Computed values

Compound  Space group  Case  Method  Result
orthorhombic ordered W0.5Mo0.5C  Pmm2  -  DFT-PBEsol  a-axis lattice constant 2.820 Å; length of lattice vector b 2.898 Å; cell parameter along the c axis 5.017 Å; ρ 12.30 g/cc; mean nearest-neighbor separation 2.185 Å; shortest Mo–neighbor distance in the first coordination shell 2.188 Å
TaNb2VO10  Amm2  -1% biaxial strain in the (100) plane  DFT-PBEsol  a-axis lattice constant 7.015 Å; length of lattice vector b 6.957 Å; cell parameter along the c axis 9.163 Å; ρ 4.290 g/cc; mean nearest-neighbor separation 1.809 Å; shortest O–neighbor distance in the first coordination shell 1.721 Å
W4FeNiB4  C2/m  +3% biaxial strain in the (100) plane  DFT-PBEsol  a-axis lattice constant 8.303 Å; length of lattice vector b 3.260 Å; cell parameter along the c axis 8.644 Å; ρ 14.04 g/cc; mean nearest-neighbor separation 2.108 Å; shortest Ni–neighbor distance in the first coordination shell 2.116 Å
tetragonal MgTaNbO6  P-421m  -0.8% uniaxial strain along [001]  DFT-r2SCAN  a-axis lattice constant 4.738 Å; cell parameter along the c axis 9.114 Å; ρ 6.399 g/cc; mean nearest-neighbor separation 1.986 Å; shortest Ta–neighbor distance in the first coordination shell 1.973 Å; maximum first-shell bond length around tantalum 1.994 Å